Computed values

Crystal & Symmetry & Method & Result \\
\hline
BrLaN₂Th & P3m1, No. 156 & r2SCAN & density 7.21 g/cm³; decomposition energy (negative if stable) -57 meV atom⁻¹; E_coh per atom 6.20 eV per atom \\
Li₂PdPt & Pnma, No. 62 & r2SCAN+rVV10 & E_f -0.5 eV per atom \\
K2PdSe2 & Immm & r2SCAN+rVV10 & total (electronic + ionic) dielectric constant 9 \\
BrCl₄K & I4/mcm, No. 140 & r2SCAN+rVV10 with independent particles and HSE06's gap, at long wavelengths & Δn(ω→0) in the IPA 0.356; static refractive index in the independent-particle approximation 2.14 \\